[r²SCAN+U] YFe2O5 (Pmmn): density = 4.73 g/cm³, energy above competing phases = 145 meV/atom
[r2SCAN] MnFe2B3 (Cmcm): formation energy = -0.3 eV per atom
[a learned potential, on a structure that the potential relaxed and DFT didn't] MnFeGe (P-62m): volume by a learned potential, on a structure that it relaxed and DFT didn't = 13.10 Å³ per atom, formation energy by a learned potential, on a structure that it relaxed and DFT didn't = -0.161 eV per atom, energy above rivals by a learned potential, on a structure that it relaxed and DFT didn't = -16 meV per atom
[r2SCAN] Pr2Ti3O9 (Pnma): density = 5.46 g/cm³, energy above competing phases = 41 meV/atom
[r²SCAN+DMFT at 600 K with a fixed double counting] Hf2FeCo5B2 (P4/mbm), double counting: fixed, kelvin: 600: magnetic ions' share of the states at the poorer edge of the gap by DMFT, taken as 0 if there is no gap or a wide band sets it = 0.00 %
[r2SCAN] Ba3YIn2O4 (P-42m): density = 5.74 g/cm³, energy above competing phases = 54 meV/atom, cohesive energy = 5.07 eV/atom, states at Fermi level = 0.07 per eV per atom
[r2SCAN] (10-2) Ba2Th3O8 surface (P-1): ionization energy = 4.5 eV
[the study of doping limits (r²SCAN+rVV10, against HSE06's band edges)] Ga4TeS3 (P63/mmc): p-type doping limit above the valence-band top = -0.54 eV, n-type doping limit below the conduction-band bottom = -0.17 eV, higher doping limit = -0.17 eV